Calculated properties

compound	case	method	remark	Ir 4f7/2 core-level binding energy (CLBE, Fermi-level reference, aligned to one measured peak) [eV]	ΔBE(Ir 4f7/2) vs. the substrate peak [eV]
Ir(111) (clean surface)	surface Ir atom (bonded to 9 Ir, and to Ge of the adsorbate; level with the adsorbate-free surface's top heavy atom) beside intact adsorbed GeCl4, surface coverage 0.98 nm⁻²	PBEsol ΔSCF on r²SCAN+rVV10 geometries	its lab check passed, but had no case like this; partly dissociated, with a bond stretched by over 18%; at best metastable, as a reacted form is lower	60.53	-0.28